First-principles data

a (11-20)-oriented CdHg2ZnS4 surface in P3m1, No. 156 (t_film = 6.1 Å) was studied in HSEsol, where its E_vac − E_VBM equals 6.5 eV. A neutral B vacancy defect (Vac_B) (site 2 of 6) in Na3B20 in Cmmm, No. 65 (B-rich case, periodic cell with 46 atoms) was studied in PET-OMat-S (machine-learned potential), where its E_form equals 3.7 eV. Within vdW-DF2, a neutral Se vacancy defect (Vac_Se) in Cd4SSeTe2 in P-4m2, No. 115 (cell size N_atoms = 32) is found to have a computed largest energy gap near the Fermi level of 0.876 eV and a computed gap between the highest occupied and lowest unoccupied levels of 0.876 eV. A neutral Bi vacancy defect (Vac_Bi) (8-fold site) in Ba5Bi2O2 in P4/mmm, No. 123 (cell size N_atoms = 36) was studied in DD-r2SCANH, where its computed largest energy gap near the Fermi level equals 0.302 eV and its maximum spin magnetic moment on a single atom equals 0.014 μ_B.